Calculated properties

Within HSE06, Zr_Y in YScAl₂N₄ (yttrium scandium aluminum nitride) in R3m (1 out of 4) (remark: doubtful: it includes the strain energy of another functional's geometry) is found to have a substitution energy E_sub of -0.61 eV.
Pb_Al in Ga₅AlAs₅Sb in Pm (1 out of 4) was studied in r2SCAN, where its substitution energy E_sub equals 2.03 eV.
Ti_In (site 3 of 4) in Y₃ScIn₄N₈ (yttrium scandium indium nitride) in Cm (1 out of 8) was studied in r2SCAN, where its substitution energy E_sub equals -2.73 eV.
S_As (site 3 of 5) in ordered In₀.₂₅Ga₀.₇₅As₀.₆₂₅Sb₀.₃₇₅ in P3m1 (1 out of 15) was studied in PBEsol, where its substitution energy E_sub equals 0.18 eV.
Within rev-vdW-DF2, Br substituting for Te in WMo3Se6Te2 in Pmm2 (1 in 4) is found to have a substitution energy E_sub of 0.22 eV.
Sn_V (8-fold site) in V₃Mn₄Si (vanadium manganese silicide) in R3̄m (1 out of 12) was studied in PET-OMat-S (machine-learned potential), where its substitution energy E_sub equals 1.46 eV.
Pd_Ru in pyrite-type ruthenia (1 out of 8) was studied in HSE06, where its substitution energy E_sub equals 2.07 eV.
Within SOGGA, W_Zr (site 3 of 5) in ScZr₁₂Zn₃ intermetallic in P4/mmm (1 out of 24) (remark: doubtful: it includes the strain energy of another functional's geometry) is found to have a substitution energy E_sub of 1.01 eV.
Li substituting for Al (site 1 of 2) in D022 TaAl3 in I4/mmm (1 in 27) was studied in PBEsol, where its substitution energy E_sub equals 0.71 eV.
Within PET-OMat-S (machine-learned potential), Lu_Gd in GdLa₃O (gadolinium lanthanum oxide) in Cmmm (1 out of 6) is found to have a substitution energy E_sub of -0.07 eV.
Within r²SCAN+SOC, Au substituting for Ag in Ca2Ni3AgSb4 in P-4m2 (1 in 4) (remark: doubtful: it includes the strain energy of another functional's geometry) is found to have a substitution energy E_sub of -0.28 eV.
Bi_Si in Cu₂SiSe₃ in Cmc2₁ (1 out of 6) was studied in r²SCAN+D4 (remark: doubtful: it includes the strain energy of another functional's geometry), where its substitution energy E_sub equals 1.26 eV.
Within PBEsol, Cu_Au in BaAgAuS₂ (barium silver gold sulfide) in C2/m (1 out of 6) is found to have a substitution energy E_sub of -0.15 eV.
P substituting for S (site 4 of 7) in NbW3S7Te in P3m1 (1 in 21) was studied in r²SCAN+D3(BJ)-ATM+SOC (remark: doubtful: it includes the strain energy of another functional's geometry), where its substitution energy E_sub equals 1.69 eV.
Within optB88-vdW, In_Al (next to 12 Al) in AuAl₇ intermetallic in Fm3̄m (1 out of 56) (remark: doubtful: it includes the strain energy of another functional's geometry) is found to have a substitution energy E_sub of 0.97 eV.
Cu_Si in La₄Si₂Sb in I4̄2d (1 out of 8) was studied in PBEsol, where its substitution energy E_sub equals 1.73 eV.